DFT results

r²SCAN+rVV10 run on clean Pt(111), reaction W(CO)5* → W(CO)4* + CO* (further dissociation; following W(CO)6 → W(CO)5* + CO*; the grafted W is bonded to four Pt of the surface), 1.07 nm² supercell (remark: its electronic state is in doubt) finished: zero-point correction to the activation barrier = 0.00 eV, zero-point correction to the reaction energy = 0.02 eV
r²SCAN+rVV10 run on Ge(111) whose top-layer Ge atoms each carry one F, etch step (*Ge)3GeF + HCl(g) → (*Ge)2GeClF + *GeH (HCl breaking the Ge-Ge back bond), 1.25 nm² supercell finished: zero-point correction to the activation barrier (from the adsorbed state) = -0.09 eV, zero-point correction to the transition-state energy (relative to the separated reactants) = -0.05 eV, zero-point correction to the adsorption energy before reaction = 0.04 eV, zero-point correction to the reaction energy (from the separated reactants to the product) = 0.05 eV
r²SCAN+rVV10 run on ZrF4(100) in the β phase, ligand transfer F* + CH3COCl → Cl* + CH3COF, which hands Cl to a top Zr atom (originally bonded to 6 F), 1.54 nm² supercell finished: zero-point correction to the activation barrier (from the adsorbed state) = -0.01 eV, zero-point correction to the transition-state energy (relative to the separated reactants) = 0.05 eV, zero-point correction to the adsorption energy before reaction = 0.06 eV, zero-point correction to the reaction energy (from the separated reactants to the separated products) = 0.02 eV
r²SCAN+rVV10 run on α-cristobalite SiO2(101) surface with a single-silanol density of 4.9 nm⁻², reaction O-Co(iPr-amd)* + N2H4 → O-Co(NHNH2)* + HiPr-amd (co-reactant's ligand exchange; following O-H* + Co(iPr-amd)2 → O-Co(iPr-amd)* + HiPr-amd; the grafted Co is bonded to one O and one OH of the surface; iPr-amd = N,N'-diisopropylacetamidinato), 1.63 nm² supercell (remark: the reference surface isn't in its lowest form; the reference surface relaxed to a lower form) finished: zero-point correction to the activation barrier (from the adsorbed state) = -0.14 eV, zero-point correction to the transition-state energy (relative to the separated reactants) = -0.03 eV, zero-point correction to the adsorption energy before reaction = 0.11 eV, zero-point correction to the reaction energy (from the separated reactants to the separated products) = 0.07 eV
r²SCAN+rVV10 run on unpassivated clean GaAs(110) surface, reaction NH2N(CH3)2(g) → NH2* + N(CH3)2* (dissociative adsorption; NH2 goes to the As atom and N(CH3)2 to the Ga atom) at two bonded surface atoms (bare Ga and bare As), 1.35 nm² supercell finished: zero-point correction to the activation barrier (from the adsorbed state) = -0.13 eV, zero-point correction to the transition-state energy (relative to the separated reactants) = -0.05 eV, zero-point correction to the adsorption energy before reaction = 0.08 eV, zero-point correction to the reaction energy (from the separated reactants to the product) = 0.00 eV
r²SCAN+rVV10 run on Si(111), with one Cl on each top Si atom, etch step (*Si)3SiCl + NH3(g) → (*Si)3Si(NH2) + HCl(g) (NH3 replacing Cl), 1.15 nm² cell finished: zero-point correction to the activation barrier (from the adsorbed state) = 0.03 eV, zero-point correction to the transition-state energy (relative to the separated reactants) = 0.05 eV, zero-point correction to the adsorption energy before reaction = 0.02 eV, zero-point correction to the reaction energy (from the separated reactants to the separated products) = -0.10 eV
r²SCAN+rVV10 run on fluorinated wz-ZnO(10-10), 11.9 F/nm², etch step *ZnF + HF(g) → *ZnF-F + H (on 1 O), where F is shared with Zn and Zn (HF splitting its H-F bond), site Zn initially bonded to O (1.88 Å), O (1.93 Å), O (1.99 Å) and F (2.05 Å), 1.34 nm² cell (remark: the saddle covers only a later part of the step; the surface is metastable, as it has a lower form) finished: zero-point correction to the activation barrier (from the start of the path) = 0.03 eV, zero-point correction to the transition-state energy (relative to the separated reactants) = 0.10 eV
r²SCAN+rVV10 run on α-AlF3(01-12) with an added AlF3 monomer, ligand transfer F* + TiCl4 → Cl* + TiFCl3, which hands Cl to the added Al atom (originally bonded to 5 F; already with 1 Cl in place of as many F), 1.92 nm² supercell finished: zero-point correction to the activation barrier (from the adsorbed state) = -0.05 eV, zero-point correction to the transition-state energy (relative to the separated reactants) = -0.02 eV, zero-point correction to the adsorption energy before reaction = 0.04 eV, zero-point correction to the reaction energy (from the separated reactants to the separated products) = -0.01 eV
r²SCAN+rVV10 run on a-InGaZnO4 (6.9 OH/nm²), reaction O-H* + GaCl3 → O-GaCl2* + HCl (first ligand exchange), cell area 1.16 nm² (remark: one patch of a glass that a learned potential made) finished: zero-point correction to the activation barrier (from the adsorbed state) = -0.03 eV, zero-point correction to the transition-state energy (relative to the separated reactants) = 0.00 eV, zero-point correction to the reaction energy (from the separated reactants to the separated products) = -0.11 eV
r²SCAN+rVV10 run on bare cubic TaN(100), distorted, reaction MoO2Cl* → MoO2* + Cl* (further dissociation; following MoO2Cl2 → MoO2Cl* + Cl*; the grafted Mo is bonded to one N and one Ta of the surface), 1.54 nm² supercell (remark: its electronic state is in doubt; other bonds change too; the ideal slab's distortion is peculiar to this cell; the saddle covers only a later part of the step; the saddle may be that of another motion; the starting surface has a lower form) finished: zero-point correction to the activation barrier (from the start of the path) = 0.00 eV
r²SCAN+rVV10 run on α-Al2O3(0001) bearing 15.3 bridging OH per nm² (hydroxylated), reaction O-H* + Si3H8 → O-SiH2(SiH3)* + SiH4 (first ligand exchange), cell area 1.37 nm² finished: zero-point correction to the activation barrier (from the adsorbed state) = -0.08 eV, zero-point correction to the transition-state energy (relative to the separated reactants) = -0.04 eV, zero-point correction to the adsorption energy before reaction = 0.04 eV, zero-point correction to the reaction energy (from the separated reactants to the separated products) = -0.09 eV
r²SCAN+rVV10 run on otherwise H-covered diamond(110), reaction H(g) + F* → HF(g) (abstraction by a radical) at a surface C atom, a neighbouring C bears H, 1.07 nm² cell finished: zero-point correction to the activation barrier (from the adsorbed state) = -0.01 eV, zero-point correction to the transition-state energy (relative to the separated reactants) = 0.01 eV, zero-point correction to the adsorption energy before reaction = 0.02 eV, zero-point correction to the reaction energy (from the separated reactants to the separated products) = 0.15 eV
r²SCAN+rVV10 run on Si0.5Ge0.5(100) with each Si–Ge dimer capped by OH at Si and H at Ge, alternating sides along the row, etch step (*GeH)(*Si)2Si(OH) + HF(g) + H2O(g) → (*Si)2SiF(OH) + *GeH2 + H2O(g) (HF breaking the Si-Ge dimer bond, with H2O as the proton's relay), central Si, starting bonds to O/Si/Si/Ge = 1.66/2.35/2.36/2.47 Å, dissociation of the 2.47 Å bond, 1.22 nm² per cell (remark: one random arrangement of the alloy) finished: zero-point correction to the activation barrier (from the adsorbed state) = 0.01 eV, zero-point correction to the transition-state energy (relative to the separated reactants) = 0.18 eV, zero-point correction to the co-adsorption energy of both molecules before reaction = 0.18 eV, zero-point correction to the reaction energy (from the separated reactants to the separated products) = 0.03 eV
r²SCAN+rVV10 run on clean Ni(111), etch step CHF3(g) → CHF2 (on 1 Ni) + F (on 3 Ni) (CHF3 breaking its C-F bond), 0.83 nm² supercell finished: zero-point correction to the activation barrier (from the adsorbed state) = -0.12 eV, zero-point correction to the transition-state energy (relative to the separated reactants) = -0.11 eV, zero-point correction to the adsorption energy before reaction = 0.01 eV, zero-point correction to the reaction energy (from the separated reactants to the product) = -0.07 eV
r²SCAN+rVV10 run on hydroxylated ZrO2(001) of the monoclinic phase, with 7.5 bridging OH groups per nm², reaction O-H* + InMe3 → O-InMe2* + CH4 (first ligand exchange), cell area 1.07 nm² finished: zero-point correction to the activation barrier (from the adsorbed state) = -0.12 eV, zero-point correction to the transition-state energy (relative to the separated reactants) = -0.06 eV, zero-point correction to the adsorption energy before reaction = 0.06 eV, zero-point correction to the reaction energy (from the separated reactants to the separated products) = 0.03 eV
r²SCAN+rVV10 run on hydroxylated monoclinic-phase HfO2(-111) at 2.3 terminal plus 2.3 bridging OH per nm², reaction O-SiH3* + H2O → O-SiH2(OH)* + H2 (co-reactant's ligand exchange; following O-H* + SiH3(NiPr2) → O-SiH3* + HNiPr2; the grafted Si is bonded to two O of the surface), cell area 1.31 nm² finished: zero-point correction to the activation barrier (from the adsorbed state) = -0.14 eV, zero-point correction to the transition-state energy (relative to the separated reactants) = -0.02 eV, zero-point correction to the adsorption energy before reaction = 0.12 eV, zero-point correction to the reaction energy (from the separated reactants to the separated products) = -0.12 eV
r²SCAN+rVV10 run on fluorine-passivated β-Ga2O3(010) with 11.6 fluorine atoms per nm², ligand transfer F* + AlCl(CH3)2 → Cl* + AlF(CH3)2, which hands Cl to a top Ga atom (originally bonded to 3 F and 2 O), 1.37 nm² supercell (remark: the surface is metastable, as it has a lower form) finished: zero-point correction to the activation barrier (from the adsorbed state) = -0.02 eV, zero-point correction to the transition-state energy (relative to the separated reactants) = 0.06 eV, zero-point correction to the adsorption energy before reaction = 0.08 eV
r²SCAN+rVV10 run on GaN(0001) with H background coverage around the reaction site, reaction SiH3* + H* → SiH4(g) (recombinative desorption) at two neighbouring top atoms (Ga-SiH3 and Ga-H), 75% H coverage of the top-layer atoms, lateral cell area 1.05 nm² (remark: the saddle covers only a later part of the step; the surface rearranged as it relaxed) finished: zero-point correction to the activation barrier = -0.05 eV
r²SCAN+rVV10 run on β-Si3N4(0001) terminated with 6.0 NH2 and 6.0 NH groups per nm², reaction N-H* + [Cu(iPr-amd)]2 → N-Cu2(iPr-amd)* + HiPr-amd (first ligand exchange; iPr-amd = N,N'-diisopropylacetamidinato), cell area 1.50 nm² (remark: crowded by its periodic images) finished: zero-point correction to the activation barrier (from the adsorbed state) = -0.13 eV, zero-point correction to the transition-state energy (relative to the separated reactants) = -0.13 eV
r²SCAN+rVV10 run on bare RuO2(110), etch step CH3F(g) → CH3 (on 1 Ru) + F (on 1 Ru) (CH3F breaking its C-F bond), 1.18 nm² cell (remark: r2SCAN+rVV10's magnetism here may be an artefact) finished: zero-point correction to the activation barrier (from the adsorbed state) = -0.16 eV, zero-point correction to the transition-state energy (relative to the separated reactants) = -0.09 eV, zero-point correction to the adsorption energy before reaction = 0.07 eV, zero-point correction to the reaction energy (from the separated reactants to the product) = -0.03 eV
r²SCAN+rVV10 run on TiN(111), with a full layer of NH in the places of the next N, reaction N-H* + ZrCp(NMe2)3 → N-Zr(C5H5)(NMe2)2* + HNMe2 (first ligand exchange), 0.93 nm² cell (remark: crowded by its periodic images) finished: zero-point correction to the activation barrier (from the adsorbed state) = 0.08 eV, zero-point correction to the transition-state energy (relative to the separated reactants) = 0.11 eV
r²SCAN+rVV10 run on hydroxylated rutile SnO2(110), with 4.7 terminal OH and 4.7 bridging OH per nm², reaction O-H* + O-SnMe(NMe2)2* → (O)2SnMe(NMe2)* + HNMe2 (later ligand exchange; following O-H* + SnMe(NMe2)3 → O-SnMe(NMe2)2* + HNMe2; the grafted Sn is bonded to one O and one OH of the surface), 1.29 nm² cell (remark: sensitive to the slab's thickness) finished: zero-point correction to the activation barrier = 0.00 eV
r²SCAN+rVV10 run on clean Si(001)-(2×1) under +1.5% biaxial strain, reaction Bi (second layer) + Si (top layer) → Bi (top layer) + Si (second layer) (direct exchange between the top two layers; the two bonded atoms swap places directly, with no adatom or vacancy to help), 2.44 nm² supercell (remark: a bare dimer is flat rather than buckled in some state; on this stretched face a flat dimer may be lower) finished: zero-point correction to the activation barrier (from an intermediate) = -0.02 eV, zero-point correction to the reaction energy = 0.02 eV
r²SCAN+rVV10 run on H/4H-SiC(0001) at a coverage of one H on every surface Si site, etch step (*C)SiF3 + HF(g) + H2O(g) → *CH + H2O(g) + SiF4(g) (HF breaking the last Si-C back bond, with H2O as the proton's relay; once the site has reacted with 2 HF), cell area 0.98 nm² (remark: on the hexagonally stacked one of this polytype's two terraces; the saddle covers only a later part of the step) finished: zero-point correction to the activation barrier (from the adsorbed state) = 0.01 eV, zero-point correction to the transition-state energy (relative to the separated reactants) = 0.15 eV